Calculated properties

Experimentally, CrSi (P213) has a formation enthalpy of -60.4 kJ/mol (298 K).
Task: estimate the PET-OMat (a learned potential that was trained on PBE), at its own relaxed structure and not DFT's result for B20 CrSi.
Answer: formation energy -0.29 eV per atom

Task: estimate the DFT (r2SCAN) result for Rh2Si in Pnma, no. 62.
Answer: cohesive energy 5.93 eV per atom